Computed values

compacted amorphous SiO₂, one NO molecule, deepest energy well in a single cell, centered 2.96 Å from the closest atom of the undisturbed matrix, with a closest contact of 2.88 Å between N and O by r2SCAN+rVV10 (remark: not checked against measurements; the glass is a bond-switching model; the search can miss sites where the gas takes an electron or reacts) => solution energy (from the free gas, negative if bound) -0.37 eV, zero-point correction to the solution energy 0.03 eV
hexagonal AlTi₂C (P6₃/mmc), molybdenum-for-aluminum substitution by optB86b-vdW on r2SCAN geometries (remark: not checked against measurements) => solution energy (against bulk Mo and bulk Al) 2.05 eV
hexagonal AlV₂C (P6₃/mmc), silicon interstitial by RPBE on r2SCAN geometries (remark: not checked against measurements) => solution energy (against bulk Si) 2.87 eV
an extra Bi atom in fluorosilicate glass (SiOF) with 7% F, charge 0, mean over cells' lowest sites by r2SCAN meta-GGA (remark: not checked against measurements; the glass is a bond-switching model) => solution energy (against bulk Bi) 2.44 eV, solution energy (against a free Bi atom) 0.16 eV
orthorhombic NiSi (Pnma), tin-for-silicon substitution, element-rich limits at μi = μi(pure element) or where a vacancy formation energy reaches zero, other compounds neglected by PBEsol on r2SCAN geometries (remark: not checked against measurements) => solution energy (Ni-rich, Sn from bulk Sn) 0.25 eV, solution energy (Si-rich, Sn from bulk Sn) 1.43 eV
interstitial Mo in amorphous NbN, seeded in the largest open-volume sites and relaxed, site-averaged by PBEsol on r2SCAN geometries (remark: not checked against measurements; a learned potential made the glass; the glass settled further at some sites) => solution energy (against bulk Mo) 0.46 eV
interstitial Cu in amorphous Nb₂O₅, charge q = +2, EF − E_VBM = Eg/2, mean of the per-cell minimum-energy sites by DD-PBE0 on r2SCAN geometries (remark: not checked against measurements; a learned potential made the glass; the glass settled further in some cells) => solution energy (against a free Cu atom) -4.12 eV
an extra K atom in amorphous CaMgSi2O6, charge +1, Fermi level at mid-gap, mean over cells' lowest sites by r2SCAN meta-GGA (remark: not checked against measurements; a learned potential made the glass) => solution energy (against bulk K) -1.78 eV, solution energy (against a free K atom) -2.62 eV
Ta (Im-3m), F trapped at a vacancy, F next to 5 Ta, including the vacancy's formation, F taken from F2 gas by r2SCAN meta-GGA (remark: not checked against measurements) => solution energy (without zero-point energy) -0.66 eV, solution energy (with zero-point energy) -0.65 eV
a-C:H network whose H atomic fraction is 36% (represented by C₉₆H₅₄), one NO molecule, deepest energy well in a single cell, centered 2.84 Å from the closest atom of the undisturbed matrix, with a closest contact of 2.58 Å between N and H by rev-vdW-DF2 on r2SCAN+rVV10 geometries (remark: not checked against measurements; the glass is a bond-switching model; the search can miss sites where the gas takes an electron or reacts) => solution energy (from the free gas, negative if bound) -0.42 eV
TiSi2 (Fddd), Au on Ti's site by optB86b-vdW on r2SCAN geometries (remark: not checked against measurements) => solution energy (against bulk Au and bulk Ti) 2.96 eV
hexagonal TaN (P6̄m2), cobalt-for-nitrogen substitution by r2SCAN meta-GGA (remark: not checked against measurements) => solution energy (against bulk Co and N2) 8.51 eV
hexagonal Ru (P6₃/mmc), substitutional tungsten by r2SCAN meta-GGA (remark: not checked against measurements) => solution energy (against bulk W) -0.25 eV
one In atom incorporated in the a-SiC:H network with 42% H, charge q = +1, EF − E_VBM = Eg/2, mean of the per-cell minimum-energy sites by PBEsol on r2SCAN geometries (remark: not checked against measurements; the glass is a bond-switching model) => solution energy (against bulk In) 1.92 eV, solution energy (against a free In atom) -0.80 eV
Ta₂O₅ (amorphous), one N2 molecule, deepest energy well in a single cell, centered 2.55 Å from the closest atom of the undisturbed matrix, with a closest contact of 2.50 Å between N and Ta by r2SCAN+rVV10 (remark: not checked against measurements; a learned potential made the glass) => solution energy (from the free gas, negative if bound) 0.10 eV, zero-point correction to the solution energy 0.07 eV
SiBCN (amorphous, 8 at% H, model formula Si₂₈B₂₄N₅₄C₈H₁₀), one Ne atom, deepest energy well in a single cell, centered 3 Å from the closest atom of the undisturbed matrix, with a closest contact of 3.00 Å between Ne and H by r2SCAN on r2SCAN+rVV10 geometries (remark: not checked against measurements; the glass is a bond-switching model) => solution energy (from the free gas, negative if bound) -0.07 eV